Simulation summary

Ga8Sn(101) slab in I4/mmm, 8.0 Å film by LDA (remark: doubtful) -> density of states within about 0.2 eV of the Fermi energy 0.440 states/eV per atom
Mo3Co2PtAl2 in Pm by HLE17 -> density of states within about 0.4 eV of the Fermi energy 0.937 states/eV per atom
WMo2Co2(110) slab in I4mm, 8.8 Å film by r²SCAN (remark: doubtful) -> E_vac − E_F 4.89 eV
MnFe4Co2 in Fmm2, Ru-on-Fe substitution (next to 6 Fe and 2 Mn), 12.5% Ru by PBEsol -> lattice constant a 2.790 Å, unit cell dimension b 4.003 Å, unit cell dimension c 27.88 Å, ⟨d_NN⟩ (dopant site, 8-fold coordination) 2.478 Å, per-atom volume change ΔV/V_0 2.676 %